Calculated properties

a-InGaZnO4 obtained at a quenching rate of 270 K ps⁻¹, Zn atom (with a share of the trapped electrons; neighbours O at 1.95, 1.97 and 2.01 Å; nearest metal Ga at 2.56 Å; 1.66 Å from the defect) at an O vacancy (charge 0; the missing O was bonded to 1 In, 1 Ga and 2 Zn; nearest metals Zn at 1.7 Å, Zn at 1.7 Å, Ga at 1.7 Å, In at 2.4 Å and In at 3.4 Å) by r2SCAN (remark: a learned potential made the glass; includes a lasting rearrangement of the glass) -> gain of s electrons in the atom's sphere (relative to the same atom without the defect) 0.06